transition-state theory on optB88-vdW//r2SCAN+rVV10 run on OH-terminated amorphous InGaZnO4 (6.9 OH nm⁻²), MoO2Cl2 adsorbed on a full inhibitor layer of butanethiol (bound by BuSH + OH* → C4H9S* + H2O; 5.2 per nm²), 10 Pa gas pressure, 1.16 nm² cell (remark: not checked against measurements; one patch of a glass that a learned potential made; the slab has a lower form; with estimated vibrations) finished: log10 θ_eq of the intact molecule at 400 °C, neglecting reactions = -9.3
rev-vdW-DF2 run on adsorbed HfCl4 on the distorted bare c-TaN(100) surface, undissociated, 0.65 molecules/nm² (remark: the same calculation in r2SCAN+rVV10 missed its lab check; the thin slab distorts; the surface is metastable, as it has a lower form) finished: E_ads (negative for stable adsorption) = -3.69 eV
transition-state theory on rev-vdW-DF2//r2SCAN+rVV10 run on clean (111) surface of copper, reaction Hf(MeCp)2Me(OMe) → Hf(MeCp)2(OMe)* + Me* (Hf(MeCp)2Me(OMe) = methoxo(methyl)bis(methylcyclopentadienyl)hafnium) at a full inhibitor layer of pyridine (bound by pyridine → C5H4N* + ½ H2; 4.7 per nm²), less one molecule per cell,, 10 Pa gas pressure, 1.48 nm² cell (remark: not checked against measurements; no saddle was found; the products lie above the transition state; with estimated vibrations) finished: log10 of the forward turnover frequency in s⁻¹ at 250 °C, neglecting the reverse reaction = -7.9
PBEsol on rescaled r2SCAN geometries run on CoSi (P213), free-standing 0.42 nm diameter [111] nanowire, 10 atoms per repeat, as Co5Si5 (remark: this method missed its lab check on elements' work functions; partly reconstructed from the ideal cut) finished: work function Φ = 4.67 eV